Simulation summary

MnTa₃S₆ in P6₃22
functional: DFT-r2SCAN
formation energy per atom: -1.3 eV atom⁻¹

Ba₃U₂NpO₉ in C2/m
functional: r2SCAN+U
formation energy per atom: -3.4 eV atom⁻¹

Mg₆AuIn₃ in P2₁/m
functional: DFT-r2SCAN
formation energy per atom: -0.2 eV atom⁻¹

CaAg₂GeSe₄ in Pmn2₁
functional: r2SCAN+rVV10
formation energy per atom: -0.7 eV atom⁻¹

Pd₂RuO₆ in P4₂/mnm
functional: DFT-r2SCAN
formation energy per atom: -0.7 eV atom⁻¹

NaTaSb₂O₈ in Cmmm
functional: DFT-r2SCAN
formation energy per atom: -2.0 eV atom⁻¹

Ca₅In₂Ga₂ in Cmce
functional: DFT-r2SCAN
formation energy per atom: -0.4 eV atom⁻¹

C8H6CrO3 in P21/c
functional: r2SCAN+rVV10
formation energy per atom: -0.3 eV atom⁻¹

Hf2NiCu3 in P4mm
functional: DFT-r2SCAN
formation energy per atom: -0.2 eV atom⁻¹

Li2BaMg2Ge2 in R-3m
functional: DFT-r2SCAN
formation energy per atom: -0.5 eV atom⁻¹

Cr2NiRh9 in P4/mmm
functional: DFT-r2SCAN
formation energy per atom: -0.1 eV atom⁻¹

LiBa2Pd4Bi3 in P-4m2
functional: r2SCAN+rVV10
formation energy per atom: -0.7 eV atom⁻¹

Mg3MnI8 in R-3m
functional: r2SCAN+U+rVV10
formation energy per atom: -1.1 eV atom⁻¹

RuBi₄I₂ in I4/m
functional: r2SCAN+rVV10
formation energy per atom: -0.2 eV atom⁻¹

Mn₂VTe₄ in C2/m
functional: DFT-r2SCAN
formation energy per atom: -0.5 eV atom⁻¹

Bi₂CuIrO₈ in Cmmm
functional: r2SCAN+U
formation energy per atom: -0.9 eV atom⁻¹

SrHoSi₄N₇ in P6₃mc
functional: DFT-r2SCAN
formation energy per atom: -1.5 eV atom⁻¹

Tl₂MnGeCl₆ in R3̄
functional: r2SCAN+U+rVV10
formation energy per atom: -1.2 eV atom⁻¹

MgHf₆In in P4/mmm
functional: DFT-r2SCAN
formation energy per atom: 0.0 eV atom⁻¹

Ca₂Pt₂Ag in Immm
functional: DFT-r2SCAN
formation energy per atom: -0.8 eV atom⁻¹

Tl₃YBi₂S₆ in C2/m
functional: r2SCAN+rVV10
formation energy per atom: -0.9 eV atom⁻¹

Te₃Se in Pmmn
functional: r2SCAN+rVV10
formation energy per atom: 0.1 eV atom⁻¹

Cs2TiBr4F2 in C2/m
functional: r2SCAN+rVV10
formation energy per atom: -2.3 eV atom⁻¹

Y₈Te₄Se₃S in R3̄m
functional: r2SCAN+rVV10
formation energy per atom: -1.8 eV atom⁻¹